First-principles data

Task: estimate the r2SCAN result for Ca$_{3}$SbN [No. 221].
Answer: B$_{0}$ 63 GPa

Q: What does r2SCAN give for W$_{3}$B$_{2}$C$_{2}$ [No. 194]?
A: The B$_{0}$ is 368 GPa.

Task: estimate the r2SCAN result for K2InGaSeS3 [C2/c].
Answer: B$_{0}$ 29 GPa

Q: What does r2SCAN give for Sc6Ni13Pt3Si7 [R3m]?
A: The B$_{0}$ is 180 GPa.

Task: estimate the r2SCAN result for Ac2PS [R-3m].
Answer: B$_{0}$ 73 GPa

Task: estimate the r2SCAN+rVV10 result for SnTaS$_{3}$ [No. 2].
Answer: B$_{0}$ 40 GPa

Q: What does r2SCAN give for KNaNi$_{2}$Rh$_{2}$AlSi$_{3}$ [No. 99]?
A: The B$_{0}$ is 39 GPa.

Task: estimate the r2SCAN+rVV10 result for Ge2BrF3 [P212121].
Answer: B$_{0}$ 11 GPa

Task: estimate the r2SCAN result for Ta2Co3Si [P63/mmc].
Answer: B$_{0}$ 266 GPa

Task: estimate the r2SCAN result for In$_{3}$GaS$_{6}$ [No. 141].
Answer: B$_{0}$ 60 GPa

Task: estimate the r2SCAN+rVV10 result for LaYCdSe4 [Imma].
Answer: B$_{0}$ 55 GPa

Q: What does r2SCAN+rVV10 give for KSi$_{2}$As$_{2}$ [No. 71]?
A: The B$_{0}$ is 27 GPa.